InGaZnO$_4$ (R3m) with [Nb_Ga] = 4.9×10²⁰ cm⁻³ (4% of all Ga sites), Ga and Zn ordered into separate layers, periodic C$_{1h}$ impurity centers in the neutral charge state, lattice vectors from r2SCAN before doping, SOC off by r²SCAN (remark: the same calculation in HSE06 missed its lab check) → computed Δ(E$_C$ − E$_V$) on doping for the host-like band edges 0.005 eV
cubic BN (F-43m) doped with Ge on 3.12% of the N sites (2.7×10²¹ cm⁻³), ordered doping, neutral 3m-symmetry centers, lattice parameters constrained to undoped r2SCAN values, excluding spin-orbit coupling by LAK on r²SCAN geometries (remark: not checked against measurements; another form is close in energy, and other methods may prefer it; other states lie between the host-like edges) → computed Δ(E$_C$ − E$_V$) on doping for the host-like band edges 0.412 eV
BAs (F-43m) with C on 6.25% of the B sites (2.3×10²¹ cm⁻³), periodic array of neutral dopants, at the undoped r2SCAN lattice, no spin-orbit coupling by r²SCAN (remark: the same calculation in HSE06 missed its lab check) → computed Δ(E$_C$ − E$_V$) on doping for the host-like band edges -0.083 eV
2H-MoSe2 (P63/mmc) with S on 2.08% of the Se sites (6.7×10²⁰ cm⁻³), bulk layered crystal, periodic array of neutral dopants, at the undoped r2SCAN+rVV10 lattice, no spin-orbit coupling by HSE06 on r²SCAN+rVV10 geometries (remark: this method missed its lab check) → computed Δ(E$_C$ − E$_V$) on doping for the host-like band edges 0.003 eV
SiGe (F-43m) with O on 1.56% of the Si sites (3.7×10²⁰ cm⁻³), ordered alloy, periodic array of neutral dopants, at the undoped r2SCAN lattice, site symmetry 3m, no spin-orbit coupling by LAK on r²SCAN geometries (remark: not checked against measurements; another form is close in energy, and other methods may prefer it; other states lie between the host-like edges) → computed Δ(E$_C$ − E$_V$) on doping for the host-like band edges 0.096 eV
GaAs (F-43m) with Sc on 3.12% of the Ga sites (6.9×10²⁰ cm⁻³), periodic array of neutral dopants, at the undoped r2SCAN lattice, no spin-orbit coupling by HSE06 on r²SCAN geometries (remark: this method missed its lab check) → computed Δ(E$_C$ − E$_V$) on doping for the host-like band edges 0.117 eV
ZnSe (space group F-43m) doped with I to 1.4×10²¹ cm⁻³ (6.25% substitution of Se), without spin-orbit coupling, periodic arrangement of neutral dopant atoms, undoped bulk r2SCAN cell dimensions by LAK on r²SCAN geometries (remark: the same calculation in HSE06 missed its lab check) → computed Δ(E$_C$ − E$_V$) on doping for the host-like band edges 0.053 eV
bulk AlP (F-43m) in which 3.12% of the phosphorus sites are occupied by oxygen (impurity density 7.6×10²⁰ cm⁻³), ordered doping, neutral 3m-symmetry centers, lattice parameters constrained to undoped r2SCAN values, excluding spin-orbit coupling by LAK on r²SCAN geometries (remark: not checked against measurements; other states lie between the host-like edges) → computed Δ(E$_C$ − E$_V$) on doping for the host-like band edges 0.042 eV
GaN (P63mc) with B on 6.25% of the Ga sites (2.7×10²¹ cm⁻³), periodic array of neutral dopants, at the undoped r2SCAN lattice, no spin-orbit coupling by r²SCAN (remark: the same calculation in HSE06 missed its lab check) → computed Δ(E$_C$ − E$_V$) on doping for the host-like band edges -0.142 eV
Zn$_2$SnO$_4$ (P$_{4122}$) doped with 3.1×10^21 cm^-3 In on Zn sites (12.5% substitution), r2SCAN cell dimensions of the dopant-free crystal, periodic neutral dopants on 4-coordinate sites with O ligands, local point group 2, spin-orbit effects excluded by LAK on r²SCAN geometries (remark: the same calculation in HSE06 missed its lab check; another form is close in energy, and other methods may prefer it) → computed Δ(E$_C$ − E$_V$) on doping for the host-like band edges -0.271 eV
heavily B-doped In$_2$O$_3$ (Ia-3) with 3.12% substitution on the In sublattice (9.5×10²⁰ cm⁻³), r2SCAN cell dimensions of the dopant-free crystal, periodic neutral dopants on 6-coordinate sites with O ligands, local point group 1, spin-orbit effects excluded by TASK on r²SCAN geometries (remark: the same calculation in HSE06 missed its lab check; another form is close in energy, and other methods may prefer it; other states lie between the host-like edges) → computed Δ(E$_C$ − E$_V$) on doping for the host-like band edges 0.012 eV
cubic BN (F-43m) doped with Ge on 1.56% of the B sites (1.3×10²¹ cm⁻³), without spin-orbit coupling, periodic arrangement of neutral dopant atoms, undoped bulk r2SCAN cell dimensions by HSE06 on r²SCAN geometries (remark: this method missed its lab check) → computed Δ(E$_C$ − E$_V$) on doping for the host-like band edges -0.148 eV
Ga_Cd-doped wurtzite CdS (P63mc, 6.25% of Cd sites, 1.2×10²¹ cm⁻³), non-SOC calculation, ordered array of charge-neutral dopants, undoped r2SCAN+rVV10 cell parameters by TASK on r²SCAN geometries (remark: the same calculation in HSE06 missed its lab check) → computed Δ(E$_C$ − E$_V$) on doping for the host-like band edges -0.338 eV
Ge (Fd-3m) substitutionally doped with 1.4×10²¹ cm⁻³ Cd (3.12 at.%), periodic charge-neutral doping, pristine r2SCAN lattice constants, SOC not included, using the L-valley conduction band edge by r²SCAN (remark: the same calculation in HSE06 missed its lab check; the band edge that is followed isn't the host's outermost in this method) → computed Δ(E$_C$ − E$_V$) on doping for the host-like band edges -0.277 eV
BP (space group F-43m) doped with S to 1.3×10²¹ cm⁻³ (3.12% substitution of P), without spin-orbit coupling, periodic arrangement of neutral dopant atoms, undoped bulk r2SCAN cell dimensions by r²SCAN (remark: the same calculation in HSE06 missed its lab check) → computed Δ(E$_C$ − E$_V$) on doping for the host-like band edges -0.008 eV
MoTe$_2$ (2H polytype, P63/mmc) containing 4.1×10²⁰ Br atoms per cm³ on 1.56% of its Te lattice sites, bulk layered crystal, periodic neutral dopants, undoped r2SCAN+rVV10 lattice, site symmetry 3m, no SOC by r²SCAN on r²SCAN+rVV10 geometries (remark: the same calculation in HSE06 missed its lab check; another form is close in energy, and other methods may prefer it) → computed Δ(E$_C$ − E$_V$) on doping for the host-like band edges -0.019 eV
MgZnO$_2$, Pmc2₁ phase, with 6.25% of Mg replaced by Hf (1.3 × 10^21 cm^-3), ordered alloy, neutral dopants in a periodic supercell, undoped r2SCAN lattice parameters, without SOC by r²SCAN (remark: the same calculation in HSE06 missed its lab check) → computed Δ(E$_C$ − E$_V$) on doping for the host-like band edges -0.078 eV
ZnSe (space group F-43m) doped with Cu to 1.4×10²¹ cm⁻³ (6.25% substitution of Zn), without spin-orbit coupling, periodic arrangement of neutral dopant atoms, undoped bulk r2SCAN cell dimensions by HSE06 on r²SCAN geometries (remark: this method missed its lab check) → computed Δ(E$_C$ − E$_V$) on doping for the host-like band edges -0.176 eV
4H-SiC:Zn (P63mc, [Zn] = 1.3×10²¹ cm⁻³, 2.78% of C sites), r2SCAN cell dimensions of the dopant-free crystal, periodic neutral dopants, h site 4-fold coordinated by Si, local point group 3m, spin-orbit effects excluded by HSE06 on r²SCAN geometries (remark: not checked against measurements; another form is close in energy, and other methods may prefer it; other states lie between the host-like edges) → computed Δ(E$_C$ − E$_V$) on doping for the host-like band edges 0.221 eV, computed doped-supercell band gap (filled to empty bands, sampled k-points) 0.263 eV
bulk GaSb (F-43m) in which 1.56% of the gallium sites are occupied by magnesium (impurity density 2.7×10²⁰ cm⁻³), non-SOC calculation, ordered array of charge-neutral dopants, undoped r2SCAN+rVV10 cell parameters by LAK on r²SCAN geometries (remark: the same calculation in HSE06 missed its lab check) → computed Δ(E$_C$ − E$_V$) on doping for the host-like band edges -0.003 eV
2H polytype of MoS$_2$ (P63/mmc) with fluorine replacing 6.25% of the sulfur (2.3×10²¹ dopant atoms per cm³), bulk vdW solid, neutral dopant array, undoped-host lattice parameters from r2SCAN+rVV10, site point group m, SOC off by TASK on r²SCAN+rVV10 geometries (remark: not checked against measurements; another form is close in energy, and other methods may prefer it; other states lie between the host-like edges; the band edge that is followed isn't the host's outermost in this method) → computed Δ(E$_C$ − E$_V$) on doping for the host-like band edges 0.037 eV
AlAs (F-43m) with S on 1.56% of the As sites (3.4×10²⁰ cm⁻³), periodic array of neutral dopants, at the undoped r2SCAN lattice, no spin-orbit coupling by LAK on r²SCAN geometries (remark: the same calculation in HSE06 missed its lab check) → computed Δ(E$_C$ − E$_V$) on doping for the host-like band edges -0.008 eV
4H polytype of SiC (P6₃mc) in which oxygen occupies 1.56% of the carbon sites (7.6×10²⁰ dopants per cm³), ordered neutral k-site dopants, 4 Si neighbors, undoped-host lattice (r2SCAN), site sym. m, w/o SOC by LAK on r²SCAN geometries (remark: not checked against measurements; another form is close in energy, and other methods may prefer it; other states lie between the host-like edges) → computed Δ(E$_C$ − E$_V$) on doping for the host-like band edges 0.055 eV
MoS$_2$ (2H polytype, P63/mmc) containing 7.7×10²⁰ Cl atoms per cm³ on 2.08% of its S lattice sites, bulk vdW solid, neutral dopant array, undoped-host lattice parameters from r2SCAN+rVV10, site point group m, SOC off by HSE06 on r²SCAN+rVV10 geometries (remark: not checked against measurements; another form is close in energy, and other methods may prefer it; other states lie between the host-like edges) → computed Δ(E$_C$ − E$_V$) on doping for the host-like band edges -0.013 eV, computed doped-supercell band gap (filled to empty bands, sampled k-points) 0.832 eV